Simulation summary

* InGaZnO4 (amorphous, quench rate = 3 K/ps), mean spectrum of 8 random O atoms, quenched, defect-free, sample ID 3, 1 eV broadening applied, energy calibrant: measured ZnO peak: LAK with a full core hole on r²SCAN geometries (remark: not checked against measurements; a learned potential made the glass) O K-edge peak absorption cross section (single peak) 0.99 Mb